compound; symmetry; theory; V/N [Å³/atom]
tetragonal Ru2WZn; P4/mmm, tetragonal; r2SCAN; 14.1
Mg4LaGa3; P4/mmm; r2SCAN; 22.5